DFT results

formula  space group  system  functional  relative energy vs. P3m1 ordering [meV per atom]
ordered SnS0.5Se1.5  #164  12% unlike-species pairs, P-3m1 ordering  r2SCAN+D3(BJ)  0.070
ordered HfS0.5Se1.5  #164  25% unlike-species pairs, P-3m1 ordering  PBE+D3(BJ)  0.111